Simulation summary

1. wurtzite ZnO doped with 25% Be on the cation sites, (0001) film, in-plane biaxial strain -2%, a single quasi-random Zn36Be12O48 configuration: LDA (remark: the same calculation in r2SCAN+rVV10 missed its lab check) high-frequency relative permittivity ε∞ perpendicular to c 4.18, ε∞ parallel to c 4.35
2. wurtzite ZnO doped with 8.33% Be on the cation sites, (0001) film, in-plane biaxial strain 0%, a single quasi-random Zn44Be4O48 configuration: PBEsol (remark: the same calculation in r2SCAN+rVV10 missed its lab check) high-frequency relative permittivity ε∞ perpendicular to c 4.83, ε∞ parallel to c 4.92
3. wurtzite AlN doped with 16.7% La on the cation sites, 0 GPa, Al40La8N48 quasirandom supercell, single configuration: HSE06 (remark: the same calculation in r2SCAN+rVV10 missed its lab check) high-frequency relative permittivity ε∞ perpendicular to c 4.90, ε∞ parallel to c 5.02
4. wurtzite AlN with Ca on 4.17% of the cation sites and Sn on 4.17% of the cation sites, stress-free, one quasi-random Al44Ca2Sn2N48 cell: LDA (remark: the same calculation in r2SCAN+rVV10 missed its lab check) high-frequency relative permittivity ε∞ perpendicular to c 4.65, ε∞ parallel to c 4.87
5. Zn and Ti co-doped wurtzite AlN (8.33% and 8.33% of cation sites, respectively), (0001) film, in-plane biaxial strain +3%, a single quasi-random Al40Zn4Ti4N48 configuration: LDA (remark: the same calculation in r2SCAN+rVV10 missed its lab check) high-frequency relative permittivity ε∞ perpendicular to c 5.14, ε∞ parallel to c 5.59
6. Ca and Nb co-doped wurtzite GaN (33.3% and 16.7% of cation sites, respectively), 0 GPa, Ga24Ca16Nb8N48 quasirandom supercell, single configuration: PBEsol (remark: the same calculation in r2SCAN+rVV10 missed its lab check) high-frequency relative permittivity ε∞ perpendicular to c 6.71, ε∞ parallel to c 6.79
7. B-substituted wurtzite AlN (25% of all cation sites) with substitution limited to every second c-plane cation layer, variable-cell relaxation to zero stress, Al36B12N48 supercell: r²SCAN+rVV10 (remark: this method missed its lab check) high-frequency relative permittivity ε∞ perpendicular to c 4.42, ε∞ parallel to c 4.51
8. wurtzite Ga0.75Sc0.25N doped with 16.7% Y on the cation sites, 0 GPa, Ga28Sc12Y8N48 quasirandom supercell, single configuration: PBEsol (remark: the same calculation in r2SCAN+rVV10 missed its lab check) high-frequency relative permittivity ε∞ perpendicular to c 6.48, ε∞ parallel to c 6.66
9. wurtzite Al0.75Sc0.25N with Mg on 18.8% of the cation sites and compensating vacancies on 6.25% of the N sites, 0 GPa, Al27Sc12Mg9N45 quasirandom supercell, single configuration: r²SCAN+rVV10 (remark: this method missed its lab check) high-frequency relative permittivity ε∞ perpendicular to c 4.99, ε∞ parallel to c 5.50
10. wurtzite AlN with Zn on 4.17% of the cation sites and Zr on 4.17% of the cation sites, stress-free, one quasi-random Al44Zn2Zr2N48 cell: PBEsol (remark: the same calculation in r2SCAN+rVV10 missed its lab check) high-frequency relative permittivity ε∞ perpendicular to c 4.80, ε∞ parallel to c 5.07
11. Be and Hf co-doped wurtzite AlN (12.5% and 12.5% of cation sites, respectively), 0 GPa, Al36Be6Hf6N48 quasirandom supercell, single configuration: HSE06 (remark: the same calculation in r2SCAN+rVV10 missed its lab check) high-frequency relative permittivity ε∞ perpendicular to c 4.57, ε∞ parallel to c 4.80
12. Zn and Hf co-doped wurtzite GaN (8.33% and 8.33% of cation sites, respectively), (0001) film, in-plane biaxial strain 0%, a single quasi-random Ga40Zn4Hf4N48 configuration: r2SCAN (remark: the same calculation in r2SCAN+rVV10 missed its lab check) high-frequency relative permittivity ε∞ perpendicular to c 5.64, ε∞ parallel to c 5.86